When NaCaP [Pnma] is calculated with DFT (PBEsol), the density ρ is 2.33 g/cc.

When LiScMg2Sn2 [P-4m2] is calculated with r2SCAN+rVV10, the density ρ is 3.69 g/cc, the formation energy ΔE_cp relative to the most competing phases is 51 meV atom⁻¹ and the energy of cohesion is 3.14 eV atom⁻¹.

When Li5Ca [P6/mmm] is calculated with DFT (r2SCAN), the ω_max(Γ) without LO-TO splitting is 375 1/cm and the lowest optical phonon frequency is -37 1/cm.

When BaCu2S2 [I4/mmm] is calculated with r2SCAN+rVV10, the static dielectric constant κ is 21.2.

We ran DFT (r2SCAN) on half-Heusler HfPtGe [F-43m] and found that its density ρ is 12.82 g/cc, its formation energy ΔE_cp relative to the most competing phases is -243 meV atom⁻¹ and its energy of cohesion is 6.38 eV atom⁻¹.

We ran DFT (r2SCAN) on cinnabar (mercuric sulfide) [P3221] and found that its net spin moment is 0.00 μ_B/atom.

When Tl4Nb2O7 [P-3m1] is calculated with DFT (r2SCAN), the maximum eigenvalue of the hole effective-mass tensor is 0.97 m_0, the splitting between the top two valence bands at the VBM is 1.07 eV, the minimum interband spacing to the next-higher band over near-edge electron states is 1.03 eV, the smallest energy separation to the next band among states near the valence band maximum is 0.97 eV, the splitting between the spin-up and spin-down conduction band minima is 0.00 eV and the magnitude of the exchange splitting of the valence band edge is 0.00 eV.

When Cs2Hf2TaF15 [P4/m] is calculated with DFT (r2SCAN), the density ρ is 3.71 g/cc, the formation energy ΔE_cp relative to the most competing phases is 124 meV atom⁻¹ and the energy of cohesion is 5.43 eV atom⁻¹.

We ran DFT (r2SCAN) on BaRhSi [P213] and found that its ΔH_f is -0.74 eV atom⁻¹.

We ran DFT (r2SCAN) on Cu2ZnSiTe4 [I-4] (temperature: 600, doping: 20) and found that its calculated band gap with SOC (negative for band overlap) is 0.58 eV.

When CmCl3 [P63/m] is calculated with DFT (r2SCAN), the volume per atom is 25.2 Å³ per atom.

We ran hybrid DFT (HSE06) on CuSe2Br [P21/c] and found that its calculated lowest direct bandgap is 1.68 eV.

We ran DFT (r2SCAN) on Ca2HoTaO6 [P21/c] and found that its ΔH_f is -3.49 eV atom⁻¹.

Experiment gives CdSiP2 (I-42d) a band gap of 2.2 eV. We ran r2SCAN+rVV10 on cadmium silicon phosphide (CdSiP2) [Pna21] and found that its calculated bandgap is 1.87 eV.

When lithium iodate (LiIO3) [Pna21] is calculated with DFT (r2SCAN), the net spin moment is 0.00 μ_B/atom.

In the lab, Pr3Ga5O12 (Ia-3d) shows a density of 6.4 g/cm³ (garnet). We ran DFT (r2SCAN) on praseodymium gallium garnet (Pr3Ga5O12) and found that its density ρ is 6.40 g/cc and its formation energy ΔE_cp relative to the most competing phases is -18 meV atom⁻¹.

We ran r2SCAN+rVV10 on TlInSiSe4 [I-4] and found that its density ρ is 5.51 g/cc and its energy of cohesion is 3.52 eV atom⁻¹.

We ran DFT (r2SCAN) on strontium squarate (SrC4O4) [I-4m2] and found that its volume per atom is 13.8 Å³ per atom.

When metaboric acid (HBO2) [C2] is calculated with hybrid DFT (HSE06), the calculated lowest direct bandgap is 9.13 eV.

We ran DFT (r2SCAN) on KEuS2 [R-3m] and found that its density ρ is 3.87 g/cc, its formation energy ΔE_cp relative to the most competing phases is 22 meV atom⁻¹, its energy of cohesion is 4.09 eV atom⁻¹ and its total density of states (TDOS) at E_F is 0.66 per eV per atom.

We ran DFT (r2SCAN) on NaCdP [P63/mmc] and found that its ΔH_f is -0.40 eV atom⁻¹.

We ran r2SCAN+rVV10 on Li3YBr4Cl2 [C2] and found that its calculated bandgap is 4.55 eV.

We ran optB86b-vdW on Sc2TeSe [P-6m2] and found that its density ρ is 5.43 g/cc, its formation energy ΔE_cp relative to the most competing phases is 74 meV atom⁻¹ and its total density of states (TDOS) at E_F is 0.69 per eV per atom.

When ZrHS [P-6m2] is calculated with isotropic Eliashberg theory in PBEsol, the superconducting T_c within the isotropic approximation to Eliashberg theory is 32.1 K.